Simulation summary

Q: What does PBEsol + Boltzmann transport give for bcc Mo(211) with 4.1 × 10¹⁴ atoms/cm² of randomly deposited Cl after a post-deposition anneal (averaged over 2 configurations, surface cell area 146 Å²) (remark: the same calculation in r2SCAN missed its lab check; the samples are probably one ordered structure)?
A: The diffuse scattering fraction 1 - p (0 for specular scattering) is 0.672, the surface-scattering contribution to the resistivity–thickness product per surface, thick-film limit, averaged over current directions is 7.49 μΩ cm nm, the resistivity increase due to surface scattering times film thickness, per surface, for thick films carrying current along [1-1-1] is 6.76 μΩ cm nm and the resistivity increase due to surface scattering times film thickness, per surface, for thick films carrying current along [01-1] is 8.21 μΩ cm nm.

Task: estimate the LAK + Boltzmann transport result for Al-terminated CsCl-type NiAl(100) with one adsorbed S atom per cell (131 Å² surface cell) (remark: the same calculation in r2SCAN missed its lab check on pure metals).
Answer: diffuse scattering fraction 1 - p (0 for specular scattering) 0.186, thickness-normalised excess resistivity Δρ·d for one surface of a thick film 2.10 μΩ cm nm, diffuse scattering cross section per defect 21.6 Å² and increase in ρt over the clean surface, normalized to 1 defect per nm² 2.44 μΩ cm nm